crystal; space group; case; theory; result
cadmium tin arsenide (Cd2SnAs4); Pnma; (101)-oriented surface; r²SCAN; surface energy 0.45 J/m²
HfTi2Ge; Cmcm; (131) surface; r2SCAN+rVV10; work function 4.39 eV
Pd3Se8; R-3; -; r2SCAN+rVV10; bulk modulus 65 GPa
Zr6ON2; P-31m; -; r2SCAN+rVV10; calculated band gap 0.00 eV
B-type Sc2O3; C2/m; -; r²SCAN; "elongation of the equilibrium shape 1.03; flatness of the equilibrium shape 1.46; share of the equilibrium shape on its main form of face 32 %; mean surface energy of the equilibrium shape 1.132 J/m²; formation energy of a 5 nm particle -3.684 eV per atom; sphericity of the equilibrium shape 0.88"
chalcopyrite ZnGeSb2; -; -; HSEsol; energy of formation -0.04 eV per atom
Sc4SeS2; R-3m; (10-17)-oriented surface; r²SCAN; work function 3.11 eV
scandium cobalt silicide (ScCoSi); P-62m; -; GGA-PBEsol; "density 5.19 g/cm³; energy above competing phases 89 meV/atom; states at Fermi level 0.44 per eV per atom"
yttrium rhodium germanide (YRh4Ge6); I-42m; point defect O_i; r²SCAN; "binding energy of one added O atom 1.46 eV; volume that one added O atom takes up 8.3 Å³; change of the cell's net moment with one O atom added 0.00 μB"
RuAsTe; P2_1/c; (010)-oriented surface; r2SCAN+rVV10; surface energy 1.37 J/m²
magnesium cadmium oxide (MgCd7O8); P3m1; -; HSE; calculated band gap 1.45 eV
RbK3Li12Si4O16; I4/m; -; GGA-PBEsol; net moment 0.00 μB per atom